1. Cd2Pt3P in P4_132, #213: DFT (r2SCAN) formation energy from the elements -0.4 eV per atom
2. RhPd7S8 in Pm, #6: DFT (r2SCAN) mean atomic volume 17 Å3/atom
3. TaTi2O2N in Amm2, #38, partner: Ag(111), face: (0 1 0): DFT (r2SCAN) adhesion work on the Ag(111) surface (r2SCAN meta-GGA) 0.98 J m⁻², wetting ratio W_ad/2γ with Ag(111) (r²SCAN) 0.54, interface energy γ_int with the (111) face of silver from r²SCAN 1.97 J m⁻²
4. ordered Cs0.5Rb0.5Te in Pmc2_1, #26: r2SCAN+rVV10 formation energy from the elements -1.1 eV per atom
5. M-TaNdO4: G₀W₀@r2SCAN (remark: 4f levels left out) lowest direct bandgap relative to the fundamental bandgap (one-shot GW from r2SCAN) 0.17 eV
6. TaKN2 in Pbca, #61: DFT (r2SCAN) mean atomic volume 18 Å3/atom
7. In4PtRh3 in Im-3m, #229: r2SCAN+rVV10 total magnetic moment per atom 0.0 μB per atom
8. hexagonal YSi2, (11-22) facet: DFT (LDA) electron work function 4.1 eV; vs measured: YSi2 (phase not stated): work function = 3.48 eV (thermionic emission)
9. Sr3Ir2O9 in R-3: DFT (r2SCAN) K_0 80 GPa
10. Al5NaGe in P4/nmm, #129: r2SCAN+rVV10 modulus of elasticity in shear 36 GPa, E 91 GPa
11. LiBa7Ca8O32 in P1, #1: PBE0 (remark: the magnetic order is undecided) largest local moment 0.30 μB, μ_0M 0.02 T
12. AlBeZnLiSe4 in Pc, #7, (100) facet: r2SCAN+rVV10 γ_surf 0.6 J m⁻²
13. Cu3Rh4V in C2/m, #12, (001) facet: DFT (r2SCAN) γ_surf 1.7 J m⁻²
14. TaZrC2 in I4_1/amd, #141: DFT (r2SCAN) formation energy from the elements -0.9 eV per atom
15. WZrGe4 in P6_422, #181, (0001) facet: DFT (r2SCAN) γ_surf 1.5 J m⁻²
16. NiCoO2 in C2/m: DFT (r2SCAN) theoretical E_g 0.3 eV
17. NbCoBa2O6 in I4/mmm, #139: DFT (r2SCAN) (remark: the magnetic order is undecided) total magnetic moment per atom 0.4 μB per atom
18. Be2Zn25S26 in Imm2, #44: DFT (r2SCAN) formation energy from the elements -0.9 eV per atom
19. Os2W12Nb2Ta2Hf in C2/m, #12: DFT (r2SCAN) formation energy with respect to competing phases 21 meV atom⁻¹, atomisation energy per atom 7.90 eV per atom, density of states at the Fermi level 0.30 per eV per atom
20. Bi12SbO20 in I23: r2SCAN+rVV10 mean atomic volume 16 Å3/atom
21. Cd2SbI in I-42d, interstitial H: the study of a defect (r2SCAN+rVV10, against HSE06's band edges) ΔH_f of the defect at E_F = E_VBM + E_g/2 in its most favorable growth limit 1.35 eV
22. KIrO2 in R-3m: DFT (r2SCAN) (remark: with most of the surface rearranged) fractional area of the dominant set of symmetry-equivalent faces on the Wulff polyhedron 76 %, flatness of the equilibrium crystal shape 1, Wulff shape elongation 1.4, Wulff crystal sphericity 0.84
23. Te4S2O13 in Pm: r2SCAN+D4 modulus of elasticity in shear 16 GPa, E 41 GPa
24. TaSnS3 in P1, #1: r2SCAN+rVV10 total magnetic moment per atom 0.0 μB per atom